{"compound": "As2MgSn2", "system": "(11-20) thin film, about 8 Å thick (on the ordered crystal's own axes), with Zn for the outermost Sn", "method": "DFT (PBEsol)", "mean distance to the nearest neighbour [Å]": 2.537, "height between the outermost atoms [Å]": 6.405, "distance from a replaced site to the nearest atom of the rest of the film [Å]": 2.429}
{"compound": "HfPdSi", "space_group": "Pnma, orthorhombic", "system": "(001) surface, 15.1 Å film", "method": "r2SCAN meta-GGA", "mean distance to the nearest neighbour [Å]": 2.556, "distance between the film's outermost nuclei [Å]": 13.69, "shortest distance between two atoms [Å]": 2.446}
{"compound": "Ga4Mn5Zn", "space_group": "P4/mmm, tetragonal", "system": "(110) surface, 7.6 Å film", "method": "r2SCAN meta-GGA", "mean distance to the nearest neighbour [Å]": 2.649, "distance between the film's outermost nuclei [Å]": 6.135, "shortest distance between two atoms [Å]": 2.637}
{"compound": "PdP2S6", "space_group": "C2", "system": "sheet, 2 layers", "method": "HSE06+D3", "mean distance to the nearest neighbour [Å]": 2.060, "height between the outermost atoms [Å]": 9.803, "mean spacing of the layers [Å]": 6.646}